Computed values

crystal	theory	remark	computed bandgap of the bottom layer [eV]	computed bandgap of the top layer [eV]
monolayer GaS stacked on monolayer SnSe2	HSE06 with r2SCAN's spin-orbit shift	-	1.45	3.30
monolayer GaGeTe stacked on monolayer BiOBr	HSE06 with r2SCAN's spin-orbit shift	-	3.08	1.58
monolayer ZrS3 stacked on monolayer WS2	HSE06 with r2SCAN's spin-orbit shift	-	2.04	2.01
WSe2 on CdI2	HSE06 with r2SCAN's spin-orbit shift	-	3.12	1.72
monolayer ZrS3 stacked on monolayer ZrS2	HSE06 with r2SCAN's spin-orbit shift	-	1.98	2.01
BiOCl on In2Se3-down	HSE06 with r2SCAN's spin-orbit shift	-	1.50	3.51
monolayer BiBrTe stacked on monolayer PtTeS	HSE06 with r2SCAN's spin-orbit shift	-	1.23	1.41
monolayer MoSSe stacked on monolayer PdSe2	HSE06 with r2SCAN's spin-orbit shift	-	2.25	1.94
monolayer SnSb2Te4 stacked on monolayer SnS2	HSE06 with r2SCAN's spin-orbit shift	unreliable, as it has next to no gap	2.46	0.585
monolayer BiOBr stacked on monolayer SnS2	HSE06 with r2SCAN's spin-orbit shift	-	2.46	3.08
monolayer CF stacked on monolayer W0.75Mo0.25Te2	HSE06 with r2SCAN's spin-orbit shift	-	1.22	4.91
monolayer ZnPS3 stacked on monolayer GeS	HSE06 with r2SCAN's spin-orbit shift	-	2.38	3.43
monolayer PtSe2 stacked on monolayer GaGeTe	HSE06 with r2SCAN's spin-orbit shift	-	1.58	1.74
monolayer W0.75Mo0.25Se2 stacked on monolayer HfSe2	HSE06 with r2SCAN's spin-orbit shift	-	1.13	1.74
BiClTe on InSe	HSE06 with r2SCAN's spin-orbit shift	-	2.39	1.54
monolayer SnO stacked on monolayer MoSi2N4	HSE06 with r2SCAN's spin-orbit shift	-	2.40	3.96
monolayer HfNI stacked on monolayer CdI2	HSE06 with r2SCAN's spin-orbit shift	-	3.12	1.37
monolayer In2Se3-oct stacked on monolayer SnS	HSE06 with r2SCAN's spin-orbit shift	unreliable, as it has next to no gap	2.13	1.50
monolayer BiITe stacked on monolayer WSSe	HSE06 with r2SCAN's spin-orbit shift	-	1.90	1.17
monolayer MoSeS stacked on monolayer PtTeS	HSE06 with r2SCAN's spin-orbit shift	-	1.23	1.94
monolayer YOBr stacked on monolayer SbI3	HSE06 with r2SCAN's spin-orbit shift	-	2.42	5.89
Ca(OH)2 on In2Se3-oct	HSE06 with r2SCAN's spin-orbit shift	unreliable, as it has next to no gap	1.50	5.13
monolayer WTeS stacked on monolayer PtTeSe	HSE06 with r2SCAN's spin-orbit shift	-	1.13	1.65
monolayer LaOCl stacked on monolayer BiOBr	HSE06 with r2SCAN's spin-orbit shift	-	3.08	5.90